Computed values

| Crystal | Space group | Case | Theory | Remark | Surface energy [J/m2] |
|---|---|---|---|---|---|
| tetragonal LiBeAs | P4/nmm, no. 129 | (100) face, thickness t = 7.5 Å | r²SCAN+D3(BJ) | doubtful: it includes the strain energy of another functional's geometry | 0.9 |